r²SCAN predicts that O interstitial near the amorphous HfO2/amorphous InGa3Zn2O8 interface (2.5 Å into the amorphous HfO2 from interface 1, bonded to 2 Hf + 1 O at charge +2, bonded to 3 Hf + 1 Zn at charge -2) (remark: one site in one model; includes a wider rearrangement of the stack; the defect moves or rebonds away from this site; the same calculation in HSE06 missed its lab check) has a defect effective U parameter centered on charge state -1 of -0.41 eV.
r²SCAN predicts that a Ga atom (with a share of the trapped electrons; neighbours O at 1.86, 1.93 and 2.08 Å; nearest metal Ga at 2.42 Å; 3.12 Å from the defect) at an O vacancy holding one H (charge -1; as H on metal; the missing O was bonded to 2 Ga; nearest metals Ga at 1.9 Å, Ga at 2.3 Å, Zn at 2.6 Å, Ga at 2.9 Å and Zn at 3.0 Å) in amorphous In-Ga-Zn-O (In:Ga:Zn = 1:4:1) (remark: not checked against measurements; a learned potential made the glass; metals trap two of the electrons, and in HSE06 such forms are almost never as stable as charge +1; without the cell's charged background, about 0.2 eV higher per unit of positive charge; with the core hole its sign may differ) has a Ga 1s binding energy shift in the initial-state approximation, relative to the Ga mean in the pristine film of 0.25 eV and an initial-state chemical shift of the Ga 1s XPS binding energy from the same atom's defect-free value of -0.45 eV.
r2SCAN + T-matrix and Boltzmann transport predicts that B on O's site in ZnInGaO4 [R3m] (ordered model, (3 Ga + 1 Zn)-coordinated O site, charge +3, B relaxed off the site, like an interstitial beside a vacancy, no free-carrier scattering, 1e20 defects/cm³, averaged over directions) (remark: this method missed its lab check on dopants that give free carriers; the defect's scattering is probably a little low; the real, disordered material conducts heat much less well; its structure depends on the supercell's size) has a LTC at room temperature with the defect modelled solely by changes in interatomic force constants of 13.8 W m⁻¹ K⁻¹.
DFT-LDA predicts that perovskite BaTiO3 with K substituting for 2 Ba and 1 missing O per 8 formula units (lowest arrangement found, stress-free, space group Cm, pseudocubic axes a ≤ b ≤ c) (remark: the same calculation in PBEsol on the r2SCAN+rVV10 structure missed its lab check) has an ε_∞,aa of 6.14, a high-frequency relative permittivity ε_∞ in the b direction of 6.14 and an optical permittivity ε_∞ along c of 5.62.
HSE06 ΔSCF on r2SCAN geometries gives an O atom (neighbours Ga at 1.89 Å (which has 5 O), Zn at 1.91 Å (4 O), Ga at 1.92 Å (5 O); 3.2 Å from the defect) at interstitial H (charge -1; as H on metal; nearest metals Ga at 1.6 Å, Zn at 1.8 Å, Ga at 3.0 Å, Ga at 3.1 Å and Ga at 3.2 Å) in non-crystalline Ga-Zn oxide of metal composition Ga:Zn = 2:1 (remark: not checked against measurements; a learned potential made the glass; usually not the lowest form at this charge; includes a lasting rearrangement of the glass; without the cell's charged background, about 0.2 eV higher per unit of positive charge) a XPS chemical shift ΔE_b of the O 1s level relative to its mean in the defect-free film of -0.67 eV.
transition-state theory with Eckart tunneling on ωB97M-V//ωB97X-D3(BJ) gives the gas-phase oxidative addition Ru(CH3)Cp(CO) + H2O → RuH(CH3)Cp(OH)(CO) (remark: this method missed its lab check on rates; may be far slower at low pressure) a decadic logarithm of the fraction of reactive collisions in the infinite-pressure limit at 100 °C of -11.7, a decadic logarithm of the fraction of reactive collisions in the infinite-pressure limit at 200 °C of -10.3, a decadic logarithm of the fraction of reactive collisions in the infinite-pressure limit at 300 °C of -9.3 and a decadic logarithm of the fraction of reactive collisions in the infinite-pressure limit at 400 °C of -8.6.
DD-PBE0 on HSE06 geometries gives a Cl substitutional on C adjacent to a vanadium substitutional on Si in 4H-silicon carbide [#186] (4H polytype, charge +1, spin 3/2, on the quasi-cubic site of C and the quasi-cubic site of Si, about Cs symmetry, nucleus: Si with 4 C at 1.88 to 1.90 Å, 5.62 Å from the atom with the most spin) (remark: the isotropic part lacks core polarization) a ²⁹Si isotropic hyperfine coupling constant of -29.4 MHz and a silicon-29 dipolar hyperfine coupling constant (A∥ − A_iso)/2 of -0.63 MHz.
HSE06 ΔSCF on r2SCAN geometries predicts that a K–Y defect pair (K_Sn–Y_Sn) in α-stannous oxide [#129] (charge 0, atom: O with 2 Sn at 2.14 to 2.15 Å, 1 Y at 2.15 Å and 1 K at 2.65 Å, 2.1 Å from the defect) (remark: such values missed their lab check) has a binding-energy shift of the O 1s photoemission peak from its position in the defect-free material of -0.37 eV.
PBEsol on HSE06 geometries gives an N vacancy (charge 0; spin moment 1 μB; 3.7 Å into the amorphous Si3N4 from the interface at the N face (000-1) of Al0.25Ga0.75N; nearest its centre are Si at 1.1 Å, Si at 2.2 Å and Si at 2.3 Å) in a stack of Si3N4/Al0.25Ga0.75N (polar faces) (remark: atoms' shifts narrowly missed their lab check; one small model of the interface; the carrier is trapped on other atoms nearby) an initial-state N 1s binding energy shift due to the defect, for a single atom 2.9 Å from the defect centre of 0.01 eV, an initial-state Si 2p binding energy shift due to the defect, for a single atom 3.1 Å from the defect centre of 0.17 eV, an initial-state N 1s binding energy shift due to the defect, for a single atom 3.2 Å from the defect centre of -0.25 eV, an initial-state N 1s core-electron binding energy shift (ΔCEBE) induced by the defect on one atom lying 3.3 Å from its centre, the lower in value of 2 classes at that radius of -0.35 eV, a defect-induced initial-state N 1s binding-energy shift for one atom 3.3 Å from the defect center (higher-valued of 2 site types at that distance) of -0.03 eV and an initial-state Si 2p binding energy shift due to the defect, for a single atom 3.3 Å from the defect centre of 0.24 eV.
r2SCAN on r2SCAN+rVV10 geometries predicts that one He atom in Ta3N5 with an amorphous structure (at one cell's lowest site, centred 2.53 Å from the nearest atom of the undisturbed glass, closest contact He to N 2.57 Å) (remark: not checked against measurements; a learned potential made the glass) has an insertion energy (from the gas phase, negative when bound) of 0.34 eV.
harmonic transition-state theory on rev-vdW-DF2 gives the reaction Ru(cymene)(tmm)* → Ru(cymene)* + tmm* on Ru(0001) precovered with 10.1 H per nm² (1.59 nm² cell, cymene: p-cymene, tmm: trimethylenemethane) (remark: this method missed its lab check on clean surfaces' barriers; the search may have missed a lower arrangement of the layer; the path may rise further; only an estimate, as no saddle converged; may be too fast, as any rise to the separated fragments isn't counted) a decadic logarithm of the forward rate coefficient in s⁻¹ at 200 °C of 10.3, a decadic logarithm of the forward rate coefficient in s⁻¹ at 300 °C of 10.8 and a decadic logarithm of the forward rate coefficient in s⁻¹ at 400 °C of 11.1.
r2SCAN ΔSCF gives a Be–vacancy defect pair (Be_Ga–V_O) in monoclinic gallium(III) oxide (charge -1, on the O site with 3 Ga at 1.84 to 1.94 Å and the Ga site with 6 O at 1.94 to 2.07 Å, atom: O with 1 Be at 1.61 Å and 3 Ga at 1.88 to 2.14 Å, 1.6 Å from the defect) (remark: such values missed their lab check) a ΔE_B(O 1s) relative to the same site in the perfect lattice of -0.18 eV, a ΔE_B(O 1s) relative to the perfect-crystal O site average of -0.08 eV, an initial-state contribution to the O 1s core-level shift relative to the same site in the perfect crystal of -0.40 eV and a ΔE_B(O 1s) due to final-state effects (vs. the same site in the pristine host) of 0.22 eV.
r2SCAN+rVV10 gives the etch step (*Ge)2(*GeI)GeI + HI(g) → (*Ge)(*GeI)GeI2 + *GeH (HI breaking the Ge-Ge back bond) on Ge(100)(2×1) with two I atoms per dimer (one on each Ge) (1.28 nm² cell) (remark: not checked against measurements) an adsorption energy E_ads before reaction (negative = exothermic) of -0.23 eV, a reaction energy from separated reactants to product of 1.08 eV and a reaction energy at the most favourable site found (product relative to separated reactants) of 0.92 eV.
harmonic transition-state theory on r2SCAN+rVV10//rev-vdW-DF2 gives the reaction CH3CHCHC* → CH3CCHC* + H* on Al/Cu-terminated θ-CuAl2(101) (remark: the same calculation in rev-vdW-DF2 missed its lab check on barriers; the surface itself rearranges) a decadic logarithm of the forward rate coefficient in s⁻¹ at 200 °C of 3.1, a decadic logarithm of the forward rate coefficient in s⁻¹ at 300 °C of 4.9, a decadic logarithm of the forward rate coefficient in s⁻¹ at 400 °C of 6.2 and a log10(k_rev/s⁻¹) at 300 °C, per site at unit coverages of 3.6.
RPBE on r2SCAN+rVV10 geometries predicts that a short-circuited Mo(110)/Hf0.5Zr0.5O2(001)/Mo(110) capacitor with a polar Pca2_1 film (8 cation planes thick, ordered alloy, bcc Mo strained to fit the film, abrupt single-domain model, polarization counted from cubic fluorite, with Sr in place of all the outermost cations and 1 O removed for each outermost cation at its top interface, polarized away from the top interface) (remark: the same calculation in HSE06 missed its lab check) has an electron Schottky barrier height with polarization pointing away from the interface of 2.05 eV, an electron Schottky barrier height with polarization pointing toward the interface of 1.33 eV, a φ_Bp at the interface where P points from the electrode into the film of 2.10 eV and a hole barrier height for polarization directed toward the interface of 2.82 eV.
r2SCAN ΔSCF on r2SCAN+rVV10 geometries gives a C atom (in C6H18HfN3; bonded to 3 H and N; one of 2 alike) of the adsorbed product of the step O-Hf(NEtMe)3* + NH3 → O-Hf(NH2)(NEtMe)2* + HNEtMe (earlier: Hf(NEtMe)4 binds at O-H and loses NEtMe as HNEtMe) on α-cristobalite SiO2 (101) with silanol number α_OH = 4.9 nm⁻² (single silanols) (coverage 0.61 per nm²) (remark: not checked against measurements; the product may have lower forms) a C 1s CLS referenced to C bonded to 3 H and N in free Hf(NMeEt)4, average of 4 like atoms of -0.04 eV, a ΔE_IS(C 1s) relative to C bonded to 3 H and N in gaseous Hf(NEtMe)4, averaged over 4 such atoms of 0.30 eV and a final-state (screening) contribution to the C 1s core-level shift relative to C bonded to 3 H and N in gaseous Hf(NEtMe)4, a mean over 4 such atoms of -0.34 eV.